DFT results

1. Cs3LiF4 in I-43m: r²SCAN enthalpy of formation -2.80 eV per atom
2. Al2La8Mg3Si7 in Pm, monoclinic: r2SCAN+rVV10 enthalpy of formation -0.68 eV per atom
3. CdSe2Zn in I-42d, tetragonal: r2SCAN+rVV10 enthalpy of formation -0.77 eV per atom
4. C2K2 in Pnma, orthorhombic: r²SCAN enthalpy of formation 0.15 eV per atom